Pt₂Sn₃ [P6₃/mmc] / DFT (r2SCAN) / plasma frequency 5.68 eV / rms Fermi velocity 9.46 ×10⁵ m/s / resistivity times mean free path 14.9 ×10⁻¹⁶ Ω m² / lowest plasma frequency 4.17 eV / highest plasma frequency 6.30 eV / resistivity times mean free path along best axis 12.0 ×10⁻¹⁶ Ω m²
FeAu₈ [I4/mmm] / DFT (r2SCAN) / plasma frequency 4.61 eV / rms Fermi velocity 5.98 ×10⁵ m/s / resistivity times mean free path 15.2 ×10⁻¹⁶ Ω m² / lowest plasma frequency 4.45 eV / highest plasma frequency 4.92 eV / resistivity times mean free path along best axis 13.1 ×10⁻¹⁶ Ω m²
Ba₂Zn₃ [R-3m] / DFT (r2SCAN) / plasma frequency 2.84 eV / rms Fermi velocity 3.46 ×10⁵ m/s / resistivity times mean free path 25.1 ×10⁻¹⁶ Ω m² / lowest plasma frequency 2.55 eV / highest plasma frequency 2.97 eV / resistivity times mean free path along best axis 22.5 ×10⁻¹⁶ Ω m²
Ba₃AgGa [C2/m] / DFT (r2SCAN) / plasma frequency 1.23 eV / rms Fermi velocity 1.73 ×10⁵ m/s / resistivity times mean free path 61.4 ×10⁻¹⁶ Ω m² / lowest plasma frequency 1.01 eV / highest plasma frequency 1.49 eV / resistivity times mean free path along best axis 43.9 ×10⁻¹⁶ Ω m²
Ca₂Cu₇Ga₃ [P2/m] / DFT (r2SCAN) / plasma frequency 6.07 eV / rms Fermi velocity 7.30 ×10⁵ m/s / resistivity times mean free path 10.6 ×10⁻¹⁶ Ω m² / lowest plasma frequency 5.01 eV / highest plasma frequency 6.93 eV / resistivity times mean free path along best axis 8.32 ×10⁻¹⁶ Ω m²
NaAgRhF6 [P42nm] / DFT (r2SCAN) / plasma frequency 0.49 eV / rms Fermi velocity 0.66 ×10⁵ m/s / resistivity times mean free path 168 ×10⁻¹⁶ Ω m² / lowest plasma frequency 0.46 eV / highest plasma frequency 0.50 eV / resistivity times mean free path along best axis 142 ×10⁻¹⁶ Ω m²
Nb₂RhZn [P4/mmm] / DFT (r2SCAN) / plasma frequency 5.89 eV / rms Fermi velocity 5.49 ×10⁵ m/s / resistivity times mean free path 8.32 ×10⁻¹⁶ Ω m² / lowest plasma frequency 5.56 eV / highest plasma frequency 6.05 eV / resistivity times mean free path along best axis 7.48 ×10⁻¹⁶ Ω m²
Pd₈PtZn₂ [C2/m] / DFT (r2SCAN) / plasma frequency 3.51 eV / rms Fermi velocity 2.54 ×10⁵ m/s / resistivity times mean free path 12.7 ×10⁻¹⁶ Ω m² / lowest plasma frequency 3.08 eV / highest plasma frequency 3.84 eV / resistivity times mean free path along best axis 11.3 ×10⁻¹⁶ Ω m²
Hf₅SnGe₂ [I4/mcm] / DFT (r2SCAN) / plasma frequency 2.59 eV / rms Fermi velocity 2.46 ×10⁵ m/s / resistivity times mean free path 20.2 ×10⁻¹⁶ Ω m² / lowest plasma frequency 2.11 eV / highest plasma frequency 2.80 eV / resistivity times mean free path along best axis 18.2 ×10⁻¹⁶ Ω m²
W₂Cr₃Si [R-3m] / DFT (r2SCAN) / plasma frequency 3.41 eV / rms Fermi velocity 2.67 ×10⁵ m/s / resistivity times mean free path 12.4 ×10⁻¹⁶ Ω m² / lowest plasma frequency 3.05 eV / highest plasma frequency 3.57 eV / resistivity times mean free path along best axis 11.7 ×10⁻¹⁶ Ω m²
Fe3Ni2Pd2 [Cmmm] / DFT (r2SCAN) / plasma frequency 5.75 eV / rms Fermi velocity 5.11 ×10⁵ m/s / resistivity times mean free path 9.61 ×10⁻¹⁶ Ω m² / lowest plasma frequency 4.85 eV / highest plasma frequency 6.39 eV / resistivity times mean free path along best axis 7.13 ×10⁻¹⁶ Ω m²
Mg₂In₃Bi₄ [C2/m] / r²SCAN+rVV10 / plasma frequency 4.50 eV / rms Fermi velocity 8.24 ×10⁵ m/s / resistivity times mean free path 22.8 ×10⁻¹⁶ Ω m² / lowest plasma frequency 2.77 eV / highest plasma frequency 6.45 eV / resistivity times mean free path along best axis 12.6 ×10⁻¹⁶ Ω m²